- IrCoSi2 (P21), (001) surface, 13.9 Å film: PBE electron work function 4.61 eV
- B1 cadmium oxide(001) slab, slab thickness = 9.4 Å: PBEsol (remark: doubtful) electron work function 4.95 eV